Computed values

When NH2 adsorbed at the bare (-111) face of monoclinic HfO2 (adsorbed as the whole molecule, 0.76 per square nanometre) is calculated with r²SCAN+rVV10, the adsorption-induced deformation energy of the surface is 0.25 eV, the molecular deformation energy on adsorption is 0.04 eV, the interaction energy between the distorted adsorbate and distorted surface is -1.65 eV, the non-local van der Waals contribution to the adsorption energy is -0.14 eV, the ΔZPVE upon adsorption is 0.15 eV and the highest-frequency harmonic mode of the adsorbate is 3529 1/cm. We ran r²SCAN+rVV10 on hexafluorobutadiene adsorbed on dried amorphous SiO2, with strained, exposed Si and 1.4 free OH per nm² (adsorbed as the whole molecule, 0.69 per square nanometre) (remark: one small patch, and a learned potential made the glass; the surface is metastable, as it has a lower form; at best metastable, as a reacted form is lower in r2SCAN+rVV10) and found that its adsorption-induced deformation energy of the surface is 0.02 eV, its molecular deformation energy on adsorption is 0.07 eV, its interaction energy between the distorted adsorbate and distorted surface is -0.79 eV and its non-local van der Waals contribution to the adsorption energy is -0.53 eV. When RuO4 on Si(111) terminated by one H atom per surface Si atom (adsorbed as the whole molecule, 0.87 per square nanometre) is calculated with r²SCAN+rVV10 (remark: at best metastable, as a reacted form is lower in r2SCAN+rVV10; a bond of the surface opens), the adsorption-induced deformation energy of the surface is 2.16 eV, the molecular deformation energy on adsorption is 3.22 eV, the interaction energy between the distorted adsorbate and distorted surface is -7.98 eV, the non-local van der Waals contribution to the adsorption energy is -0.26 eV, the ΔZPVE upon adsorption is 0.03 eV and the highest-frequency harmonic mode of the adsorbate is 981 1/cm. When Ta(NMe2)5 adsorbed on fluorinated α-Al2O3(0001), with 15.3 bridging F per nm² (coverage 0.73 per nm², intact) is calculated with r²SCAN+rVV10, the adsorption-induced deformation energy of the surface is 0.00 eV, the molecular deformation energy on adsorption is 0.02 eV, the interaction energy between the distorted adsorbate and distorted surface is -0.64 eV and the non-local van der Waals contribution to the adsorption energy is -0.56 eV.